Compound & Space group & Method & Direct absorption edge (α = 1 μm⁻¹) [eV] & Calculated energy difference ΔE (absorption onset minus band gap) [eV] & Direct absorption edge (α = 10 μm⁻¹) [eV] & Direct-transition absorption coefficient α(589 nm) [per μm] & Theoretical maximum power conversion efficiency of a 0.5 μm thick solar cell from direct absorption [%] \\
\hline
C5H5BBrNO2 & P21/c & r2SCAN+rVV10 shifted to the HSE06 gap & 4.59 & 0.09 & 4.78 & 0.00 & 0.0 \\
Gd₂Ge₂O₇ & C2/m, #12 & r2SCAN shifted to the HSE06 gap & 5.86 & 0.12 & 6.58 & 0.00 & 0.0 \\
K₂Ge₃Cl₈ & C2/m, #12 & r2SCAN+rVV10 shifted to the HSE06 gap & 4.28 & 0.37 & 4.44 & 0.00 & 0.0 \\
beta-Ba₃Y(BO₃)₃ & - & r2SCAN shifted to the HSE06 gap & 6.69 & 0.21 & 7.03 & 0.00 & 0.0 \\
K₃IF₈ & I4/mmm, #139 & r2SCAN shifted to the HSE06 gap with spin–orbit coupling & 5.08 & 0.12 & 5.08 & 0.00 & 0.0 \\
K₃CeP₂S₈ & P2₁/c, #14 & r2SCAN+rVV10 shifted to the HSE06 gap & 4.22 & 0.77 & 5.67 & 0.00 & 0.2 \\
alpha-Mg₄B₂S₆O₂₅ & - & r2SCAN shifted to the HSE06 gap & 9.42 & 1.20 & 10.21 & 0.00 & 0.0 \\
FrAg3S2 & P-3m1 & r2SCAN+rVV10 shifted to the HSE06 gap & 3.26 & 0.35 & 3.51 & 0.00 & 2.2 \\
Ba₂Y(BO₃)₂Cl & P2₁/m, #11 & r2SCAN shifted to the HSE06 gap & 6.38 & 0.57 & 7.33 & 0.00 & 0.0 \\
C12H8Br2CoN4 & Pnnm & r2SCAN+rVV10 shifted to the HSE06 gap & 3.33 & 0.38 & 4.33 & 0.00 & 1.6 \\
Y₂CoMnO₆ & P2₁/c, #14 & r2SCAN+U shifted to the HSE06 gap & 3.04 & 0.44 & 3.08 & 0.00 & 3.4 \\
NbVO₄ & C2/m, #12 & r2SCAN+U shifted to the HSE06 gap & 2.91 & 0.04 & 3.87 & 0.00 & 5.4 \\
KCu₂IBr₂ & P2₁/m, #11 & r2SCAN+rVV10 shifted to the HSE06 gap & 3.57 & 0.27 & 4.30 & 0.00 & 1.1 \\
RbPaOCl₄ & C2/m, #12 & r2SCAN+rVV10 shifted to the HSE06 gap & 4.70 & 0.20 & 4.94 & 0.00 & 0.0 \\
ScPaTi₂O₈ & I4̄, #82 & r2SCAN shifted to the HSE06 gap & 4.67 & 0.08 & 4.89 & 0.00 & 0.0 \\
Cs2CdH2Br6 & C2/m & r2SCAN+rVV10 shifted to the HSE06 gap & 4.27 & 0.45 & 4.96 & 0.00 & 0.0 \\
Rb₃CeAc₃O₈ & R3̄m, #166 & r2SCAN shifted to the HSE06 gap & 4.55 & 0.37 & 4.75 & 0.00 & 0.0 \\
(C₃H₅ON₂)(NO₃) & Cc, #9 & r2SCAN+rVV10 shifted to the HSE06 gap & 5.33 & 0.10 & 5.62 & 0.00 & 0.0 \\
tetragonal SrSnO3 & I4/mcm & r2SCAN shifted to the HSE06 gap & 4.02 & 0.54 & 4.66 & 0.00 & 0.0 \\
Na₂Mg(PO₄)F & Pbcn, #60 & r2SCAN shifted to the HSE06 gap & 7.99 & 1.22 & 8.48 & 0.00 & 0.0 \\
PbUO4 & C2/c & r2SCAN shifted to the HSE06 gap with spin–orbit coupling & 3.43 & 0.09 & 4.11 & 0.00 & 1.6 \\
K₂ZrSi₃O₉ & P6₃/m, #176 & r2SCAN shifted to the HSE06 gap & 6.95 & 0.27 & 7.10 & 0.00 & 0.0 \\
CaBiF₅ & C2/c, #15 & r2SCAN shifted to the HSE06 gap with spin–orbit coupling & 4.69 & 0.00 & 4.85 & 0.00 & 0.0 \\
NaLiHfO₃ & C2/c, #15 & r2SCAN shifted to the HSE06 gap & 6.56 & 0.40 & 6.87 & 0.00 & 0.0 \\